First-principles data

pristine (100) facet of Cu, ordered monolayer of the phosphonic acid C12H27O3P (R-PO(OH)2 → RPO3* + H2, R = dodecyl) by r²SCAN+rVV10 on rev-vdW-DF2 geometries (remark: this kind of calculation missed its lab check) -> surface coverage that minimizes the energy per molecule (out of 3.94, 4.51 and 5.26) 3.94 molecules/nm²
bare monoclinic HfO2(-111), ordered monolayer of the carboxylic acid C3H6O2 (R-COOH → RCOO* + H*, R = ethyl, H* on a surface anion) by rev-vdW-DF2 (remark: this kind of calculation missed its lab check) -> packing density with the lower energy per molecule (2.29 vs. 4.58) 2.29 molecules/nm²
hydroxylated (0001) surface of α-Al2O3 with a bridging OH coverage of 15.3 per nm², ordered monolayer of the silanetriol C2H8O3Si (O-H* + R-Si(OH)3 → O-Si(OH)2R* + H2O, R = ethyl) by BEEF-vdW on rev-vdW-DF2 geometries (remark: this kind of calculation missed its lab check; the silanes aren't cross-linked) -> packing density with the lower energy per molecule (3.41 vs. 5.11) 3.41 molecules/nm²
adsorbate-free anatase TiO2(101), ordered monolayer of the carboxylic acid C11H5F17O2 (R-COOH → RCOO* + H*, R = 1H,1H,2H,2H-perfluorodecyl, H* on a surface anion) by r²SCAN+rVV10 on rev-vdW-DF2 geometries (remark: this kind of calculation missed its lab check) -> surface coverage that minimizes the energy per molecule (out of 2.07, 2.58 and 3.45) 2.07 molecules/nm²